When O vacancy with 2 added F atoms near the amorphous HfO₂/amorphous SiO₂ interface (within non-crystalline HfO₂, 0.3 Å from interface no. 1) is calculated with hybrid DFT (HSE06) (remark: one site in one model; a lower structure may be missing; not checked against measurements), the binding energy (positive if bound) relative to 2 separate atoms of interstitial F 4.8 Å into the amorphous SiO2 (Fermi level at the VBM of amorphous HfO2) is 1.10 eV and the binding energy (positive if bound) relative to 2 separate atoms of interstitial F 4.8 Å into the amorphous SiO2 (Fermi level at mid-gap of amorphous HfO2) is 5.55 eV.